Calculated properties

* orthorhombic KPSe2S [Immm, orthorhombic]: r²SCAN+rVV10 average volume of potassium atoms by Bader partitioning 22.5 Å3, average volume of phosphorus atoms by Bader partitioning 13.7 Å3, average volume of selenium atoms by Bader partitioning 37.2 Å3, average volume of sulfur atoms by Bader partitioning 27.7 Å3
* tetragonal Gd2ReO5 [P4/n, tetragonal], 155Gd Mössbauer resonance: DFT (r2SCAN) Gd isomer shift relative to the SmPd3 source 0.57 mm/s, quadrupole coupling eQV_zz at the Gd site 8.48 mm/s, electric field gradient Vzz at Gd 19.3 ×10²¹ V/m², EFG asymmetry (Gd) 0.63
* tetragonal Pd8Sn2As [P4/mmm, tetragonal]: DFT (r2SCAN) ε″ (interband, 3 eV) 10, ε″ (interband, 5 eV) 6.2
* tetragonal MgIr2Si [P4/mmm, tetragonal], 193Ir Mössbauer resonance: DFT (r2SCAN) isomer shift (IS) at the Ir site relative to Ir metal -0.35 mm/s
* orthorhombic BiO(IO3) [Pca2_1, orthorhombic]: r²SCAN+rVV10 single-crystal elastic constant C44 43.6 GPa, single-crystal elastic constant C55 35.3 GPa, single-crystal elastic constant C66 38.7 GPa
* tetragonal UNi2Ge2 [I4/mmm, tetragonal]: DFT (r2SCAN) Fermi-level DOS projected onto U 6d orbitals (per eV per U atom) 0.36, Fermi-level DOS projected onto U 5f orbitals (per eV per U atom) 0.94, Fermi-level DOS projected onto Ni 3d orbitals (per eV per Ni atom) 0.47, Fermi-level DOS projected onto Ge 4s orbitals (per eV per Ge atom) 0.028, Fermi-level DOS projected onto Ge 4p orbitals (per eV per Ge atom) 0.18
* orthorhombic MgAu2 [Cmcm, orthorhombic]: DFT (r2SCAN) avg. Bader charge (Mg) 1.64 e, avg. Bader charge (Au) -0.82 e
* cubic SrHg4F12 [Im-3, cubic]: DFT (r2SCAN) Hg 5d orbital occupancy per atom 9.7, centre of gravity of the occupied Hg 5d states with respect to the Fermi energy -4.63 eV, F 2p orbital occupancy per atom 5.7, centre of gravity of the occupied F 2p states with respect to the Fermi energy -2.74 eV
* monoclinic MgGeF4 [C2, monoclinic]: r²SCAN+rVV10 Ge 4s orbital occupancy per atom 1.7, band center ε_4s − E_VBM of occupied Ge states -3.62 eV, Ge 4p orbital occupancy per atom 1.0, band center ε_4p − E_VBM of occupied Ge states -3.18 eV, F 2p orbital occupancy per atom 5.7, band center ε_2p − E_VBM of occupied F states -3.59 eV
* monoclinic Ca3Sn2N2 [P2_1/m, monoclinic]: DFT (r2SCAN) ε″ (interband, 0.5 eV) 8.0, ε″ (interband, 0.75 eV) 6.0, ε″ (interband, 1 eV) 3.0, ε″ (interband, 1.25 eV) 1.7, ε″ (interband, 1.5 eV) 2.3, ε″ (interband, 2 eV) 9.2
* CuInUTe3 [Cmcm]: r²SCAN+rVV10 magnetic moment on the copper atom -0.05 μB, magnetic moment on the uranium atom 2.21 μB
* Tutton salt Tl2Ni(SeO4)2·6H2O: r²SCAN+U band gap pressure coefficient -128 meV/GPa, calculated volumetric deformation potential of the energy gap 3.48 eV, calculated aV (lowest direct gap) 3.46 eV, volume scaling exponent of the magnetic moment -0.02, K 27.2 GPa
* tetragonal Ta2Be [I4/mcm, tetragonal]: DFT (r2SCAN) single-crystal elastic constant C11 329 GPa, single-crystal elastic constant C12 128 GPa, single-crystal elastic constant C13 127 GPa, single-crystal elastic constant C33 352 GPa, single-crystal elastic constant C44 152 GPa, single-crystal elastic constant C66 141 GPa
* orthorhombic Mg14MnCrO16 [Pmmm, orthorhombic]: r²SCAN+U Mn 3d orbital occupancy per atom 5.2, band center ε_3d − E_VBM of occupied Mn states -4.58 eV, Cr 3d orbital occupancy per atom 4.5, band center ε_3d − E_VBM of occupied Cr states -2.64 eV, O 2p orbital occupancy per atom 5.5, band center ε_2p − E_VBM of occupied O states -5.78 eV
* hexagonal Ti4AuSnC2 [P-6m2, hexagonal]: DFT (r2SCAN) nearest-neighbour Ti–C distance 2.13 Å, nearest-neighbour Ti–Au distance 2.86 Å, nearest-neighbour Ti–Sn distance 2.95 Å
* AgSb5O13 [Cmcm]: DFT (r2SCAN) Pugh ratio (K/G) 2.36, longitudinal elastic wave velocity (vl) 5.77 km s⁻¹, transverse sound velocity 3.00 km s⁻¹, Debye velocity 3.36 km s⁻¹, Debye temperature TD 427 K, κL,min 1.2 W/m-K